Calculations on the fluorine–zirconium complex (F_i–Zr_Si) in low quartz (silica) (charge 0, spin 1/2, about C1 symmetry, nucleus: Si with 4 O at 1.60 to 1.62 Å, 4.58 Å from the atom with the most spin) with PBEsol on HSE06 geometries yield a ∫(ρ↑ − ρ↓) dV over the atom's Voronoi cell of 0.000 electrons.
With r2SCAN, we obtain for one impact of a neutral 25 eV Kr atom on clean Si(100)-p(2×2) asymmetric-dimer surface after addition of 13.5 F/nm² (incident along the normal, on a line that passes 0.72 Å from F 1.0 Å above the top and 1.81 Å from Si 0.2 Å below the top, slab at 0 K, at the moment of the greatest force on the projectile) (remark: not checked against measurements; one trajectory, not a mean) a system potential energy measured from that of the unperturbed target and the free projectile of 6.53 eV.
Calculations on N on O's site next to Y on Ti's site in anatase TiO2 [I41/amd] (charge +1, spin 1/2, about Cs symmetry, nucleus: Ti with 5 O at 1.84 to 2.12 Å and 1 N at 1.98 Å, 1.98 Å from the atom with the most spin) with HSE06 yield an isotropic HFCC of titanium-47 of 3.72 MHz, a ⁴⁷Ti anisotropic hyperfine coupling b (A∥ = a + 2b) of 0.23 MHz, a quadrupole coupling constant eQV_zz/h for titanium-47 of 34.3 MHz, an EFG asymmetry (Vxx − Vyy)/Vzz of 0.09, a ∫(ρ↑ − ρ↓) dV over the atom's Voronoi cell of -0.024 electrons and a s contribution to the site's PAW-sphere spin magnetisation of -0.002 electrons.
Calculations on one impact of a neutral 25 eV Xe atom on bare monoclinic HfO2(-111) (incident along the normal, aimed at a point 0.1 Å from the highest Hf atom, on a line that passes 1.69 Å from O at the top and 0.10 Å from Hf 0.9 Å below the top, slab at 0 K, at the moment of the greatest force on the projectile) with RPBE on r2SCAN geometries (remark: not checked against measurements; one trajectory, not a mean) yield a system potential energy measured from that of the unperturbed target and the free projectile of 17.07 eV.